Calculated properties

According to ωB97X-D3(BJ), the initial complex of Pt(CH3)2(CO)2 with AlH3 on the gas-phase ligand-exchange pathway to PtH(CH3)(CO)2 + AlH2(CH3) (singlet) has a Pt–C distance (bond broken in the reaction) of 2.08 Å, a MBO of the Pt–C bond that breaks in the reaction of 0.89, an Al–H distance (bond broken in the reaction) of 1.60 Å, a MBO of the Al–H bond that breaks in the reaction of 0.92, a separation of the platinum and hydrogen atoms between which the reaction forms a bond of 3.17 Å and a Pt-H Mayer bond order (bond formed by the reaction) of 0.00.

According to PBEsol ΔSCF on HSE06 geometries, a Ga atom (bonded to 4 N at 1.92 to 1.95 Å; 2.2 Å from the defect's centre; 6.0 Å into the Al0.25Ga0.75N from the interface at the metal face (0001) of Al0.25Ga0.75N) at interstitial H (charge +1; 3.9 Å into the Al0.25Ga0.75N from the interface at the metal face (0001) of Al0.25Ga0.75N) in a stack of Si3N4/Al0.25Ga0.75N (polar faces) (remark: atoms' shifts narrowly missed their lab check; one small model of the interface) has a Ga 2p CLS vs. the mean BE in the defect-free Al0.25Ga0.75N interior of 0.41 eV, an initial-state term of the Ga 2p XPS chemical shift, measured from the mean peak position within the Al0.25Ga0.75N layer of the defect-free model of 0.39 eV and a ΔEB(Ga 2p), final-state component, referred to the average line inside the Al0.25Ga0.75N in the defect-free structure of 0.02 eV.

According to r²SCAN ΔSCF on r²SCAN+rVV10 geometries, a surface Co atom (bonded to 7 Si, and to Br and Ti of the adsorbate; 0.3 Å below the adsorbate-free surface's top heavy atom) beside reacted TiBr4 (split into Br3Ti (on Co and Si) and Br (on Co and Si)) on clean Si-Co-Si trilayer-terminated CoSi2(111) (coverage 0.91 per nm²) (remark: its lab check passed, but had no case like this; other products may be lower) has a cobalt 2p3/2 core-electron binding energy shift (ΔCEBE) from the same level in the substrate of -0.09 eV, an initial-state term of ΔEB(Co 2p3/2) relative to the substrate line of 0.14 eV and a final-state contribution to the Co 2p3/2 core-level shift relative to the substrate peak of -0.23 eV.

According to PBEsol on rescaled r²SCAN geometries, an added boron atom in amorphous Ti35Al15N50 (in one cell, at the most stable site, with nearby atoms N 1.52, Al 2.17, Ti 2.28, Ti 2.45, Ti 2.56, Ti 2.57, Ti 2.67 Å away, without zero-point energy) (remark: not checked against measurements; a most stable site has a host atom moved to another place, and a lower one may have been missed; a learned potential made the glass) has a per-atom solution energy at the ground-state site, relative to α-rhombohedral boron of -0.12 eV.

According to r²SCAN+rVV10, one adsorbed Al atom on an Fe(100) substrate (remark: this method missed its lab check on barriers) has a minimum activation energy for surface diffusion by hopping of 0.931 eV and an exchange diffusion barrier with a surface atom of 0.989 eV.

According to HSE06//r²SCAN+rVV10, the initially bare bixbyite Y2O3(111) surface after replacement of 3.1 O/nm² with Br (2 Br per O replaced) (1.94 nm² cell) (remark: a rebuilt layer, which a real surface needn't reach) has an E_vac(modified) − E_vac(unmodified), each relative to the potential deep in the slab of 1.63 eV.

At the r²SCAN on r²SCAN+rVV10 geometries level, the reaction Sr-O + H2 → Sr-H + H-O of one molecule with one Sr-O bond in amorphous SrTiO3 (at one 2.59 Å bond picked as typical, with the attacked Sr bonded to 7 O, and the leaving O to 1 Ti and 3 Sr at angles of 89°, 97° and 110° to the bond) (remark: barely checked against measurements; a learned potential made the glass; other bonds change too; probably about 0.2 eV too low, to judge by coupled cluster on molecules; the search is unsure in glasses with a metal; reducing the cations instead may be far more favourable; the attacked bond doesn't fully break) shows a relative TS energy ΔETS (w.r.t. the gas-phase reactant and guest-free glass) of 1.45 eV and an Ea (from the molecule's lowest state next to the bond) of 0.87 eV.

At the HSE06 level, a defect pair of a substitutional Li impurity at the Mg site and a substitutional Sc impurity at the Mg site in rock-salt magnesium oxide (charge +1, spin 1/2, about Cs symmetry, nucleus: O with 6 Mg at 2.08 to 2.13 Å, 2.94 Å from the atom with the most spin, mean of 2 alike) (remark: HSE06, which gave the structure, may spread the hole too far) shows a smallest-magnitude principal value of the ¹⁷O hyperfine tensor of 3.72 MHz, a ¹⁷O principal hyperfine coupling constant (middle by magnitude) of 3.76 MHz, a ¹⁷O A-tensor eigenvalue of largest magnitude of -11.9 MHz and a core contribution to the ¹⁷O Fermi contact term of 4.21 MHz.

At the r²SCAN+rVV10 level, the reaction SiH2Cl2(g) + NH2* → NH(SiH2Cl)* + HCl(g) (exchange with a surface group; the two bonds swap partners) at a surface Al atom on otherwise pristine AlN(10-10) surface (a neighbouring N bears H, 1.23 nm² cell) (remark: the reference surface relaxed to a lower form; the surface rearranged as it relaxed) shows a zero-point correction to the adsorption energy of the unreacted molecule of 0.04 eV and a ZPE correction to the reaction energy from separated reactants to separated products of -0.14 eV.

At the HSE06 on r²SCAN+rVV10 geometries level, antipolar orthorhombic Pbca Hf0.75Zr0.25O2 with a scandium cation fraction of 12.5% and a compensating oxygen-vacancy concentration of 3.12% of O sites (stress-free, one quasi-random Hf21Zr7Sc4O62 cell) (remark: not checked against measurements) shows a total energy relative to the ferroelectric orthorhombic phase (Pca21) of -1.2 meV per formula unit.

According to harmonic transition-state theory on rev-vdW-DF2, the reaction Al(CH3)3* → Al(CH3)2* + CH3* on Al-terminated γ-TiAl(110) precovered with 17.5 Al per nm² (1.37 nm² cell) (remark: this method missed its lab check on clean surfaces' barriers; an adsorbed state may be short-lived) has a log10 of the forward rate constant in s⁻¹ at 200 °C of 12.3, a log10 of the forward rate constant in s⁻¹ at 300 °C of 12.4, a log10 of the forward rate constant in s⁻¹ at 400 °C of 12.4 and a common logarithm of the rate constant of the back reaction in s⁻¹ per site, at 300 °C and unit coverages of 10.0.

According to r²SCAN+rVV10, layered hexagonal (held flat) GaN with Sr on 4.17% of the cation sites and Hf on 4.17% of the cation sites (stress-free, one quasi-random Ga44Sr2Hf2N48 cell) has a unit-cell volume per cation site of 23.06 Å3 and a c/a lattice parameter ratio of 1.405.

According to HSE06, N_O with added H near the a-SiO2/a-InGaZnO4 interface (6.5 Å into the amorphous InGaZnO4 from interface 1) (remark: one site in one model; includes a wider rearrangement of the stack; an unsure charge correction; the passivant doesn't stay bonded at the defect; not checked against measurements) has a passivation energy with respect to molecular H2 for EF at midgap of amorphous InGaZnO4 (exothermic < 0) of -2.29 eV.

According to rev-vdW-DF2, a layer of atomic O on the Al/Ru-terminated RuAl(110) surface (5.3 O atoms/nm²) (remark: this method missed its lab check on pure metals) has an average adsorption energy per O atom relative to H2O(g) − H2(g), negative if exothermic of -0.84 eV.

At the r²SCAN molecular dynamics level, the recoil ejection of Al(OH) from the surface of hydroxylated α-Al2O3(0001), with 5.1 terminal OH and 5.1 bridging OH per nm² (kick along the outward normal to the group Al(OH) as a whole, which has 3 Al-O bonds to the surface and whose Al lies 2.31 Å below the highest atom, 1.37 nm² cell at 0 K, one trajectory after a recoil of 14.98 eV) shows a ΔE_pot at 108.79 fs of 12.18 eV.

According to optB88-vdW//rev-vdW-DF2, CH3C(C)NH2/Pt(111) (remark: the same calculation in rev-vdW-DF2 missed its lab check) has a formation energy relative to CH4(g), NH3(g) and H2(g) of 1.95 eV.